Computed values

## KNi2S3 (potassium nickel sulfide) (P-3m1, no. 164)
r2SCAN, of the electrons alone results
refractive index n: 3.258